one O atom on defective freestanding ML h-BN (single V_N), the relaxed defect's two sides differ, and one is called the upper by rev-vdW-DF2 on r²SCAN+rVV10 geometries (remark: r2SCAN+rVV10 missed the one such barrier measured; only between two bound sites, not for getting free; leaving the opening costs more; partly strain, at r2SCAN+rVV10's lattice constant) → barrier to pass through the sheet from where it lands (from above) 0.13 eV, barrier to pass through the sheet from where it lands (from below) 0.13 eV
germanium (space group Fd-3m), Sn on Ge's site at the perfect screw dislocation, Burgers vector 1/2⟨110⟩, line along ⟨110⟩, core structure: glide set, reconstructed with a double period, one defect per 16.1 Å of line by dielectric-dependent r²SCAN hybrid on r²SCAN geometries (remark: the same calculation in r2SCAN missed its lab check in Si; an electronic state is unsure) → dislocation binding energy of the defect with charge 0, positive if attractive 0.21 eV
reaction Nb(CH3)3Cl2(g) + 6 SiH2I2(g) → NbSi2(s) + 3 SiI4(g) + SiCl2(g) + 9/2 H2(g) + 3 CH4(g) by RPBE//rev-vdW-DF2 (remark: this method missed its lab check, putting depositions too far uphill) → ΔE_rxn (electronic) -2.74 eV, ΔrG at 200 °C, pi = 1 bar for every gas -4.44 eV, ΔrG at 300 °C, pi = 1 bar for every gas -4.80 eV, ΔrG at 400 °C, pi = 1 bar for every gas -5.16 eV
adsorbate-free Cu(111), N atom (in C3H11AlN; bonded to 3 C and Al) of reacted AlH3(NMe3) (split into C3H11AlN (on Cu) and H (on Cu)), at a coverage of 1.14/nm² by RPBE ΔSCF on r²SCAN+rVV10 geometries (remark: its lab check passed, but had no case like this; other products may be lower; the hole is probably overscreened in this small cell) → EB(N 1s) (EF = 0, calibrated to one experimental line) 401.46 eV